r2SCAN gives the Nb₂WCN₂(112̄0) surface in No. 156 (5.9 Å thick film) an average DOS within approximately ±0.2 eV of the Fermi level of 0.572 states/eV per atom.
PBE gives alpha-Fe an average DOS within approximately ±0.2 eV of the Fermi level of 0.969 states/eV per atom, an avg. Fermi velocity vF of 3.976 10⁵ m/s, a spin polarization near EF of 46.42 % and a maximum spin magnetic moment on a single atom of 2.166 μ_B. Experiment gives it an ordered moment of 2.2 μB (bcc, for Fe, 0 K, neutron diffraction).
PBE predicts that the Cs₂Rb(010) surface in No. 69 (18.9 Å thick film) has an average DOS within approximately ±0.2 eV of the Fermi level of 1.133 states/eV per atom.
PBE gives the PdNiGe(100) surface in No. 129 (5.4 Å thick film) an average DOS within approximately ±0.2 eV of the Fermi level of 0.504 states/eV per atom.
PBEsol gives the rock-salt NiH(110) surface (6.5 Å thick film) an average DOS within approximately ±0.2 eV of the Fermi level of 0.660 states/eV per atom.
PBE predicts that the PdPtSn₈(100) surface in No. 21 (9.6 Å thick film) has an average DOS within approximately ±0.2 eV of the Fermi level of 0.423 states/eV per atom.
PBE predicts that the TiMoN₂(112̄0) surface in No. 187 (7.1 Å thick film) has an average DOS within approximately ±0.2 eV of the Fermi level of 0.659 states/eV per atom.
PBE+D3(BJ) predicts that a 2D sheet of MoSeTe in No. 11 (2-layer slab) has an average DOS within approximately ±0.2 eV of the Fermi level of 0.333 states/eV per atom.
LDA gives Ca2N in R-3m an average DOS within approximately ±0.2 eV of the Fermi level of 0.305 states/eV per atom and an avg. Fermi velocity vF of 4.525 10⁵ m/s.
PBE gives the TiW₂(110) surface in No. 12 (7.8 Å thick film) an average DOS within approximately ±0.2 eV of the Fermi level of 1.118 states/eV per atom.
PBEsol gives the Nb₂WMo₂(0001) surface in No. 166 (9.2 Å thick film) an average DOS within approximately ±0.2 eV of the Fermi level of 0.900 states/eV per atom.
PBEsol gives the SiC(100) surface in No. 40 (4.3 Å thick film) an average DOS within approximately ±0.2 eV of the Fermi level of 0.246 states/eV per atom.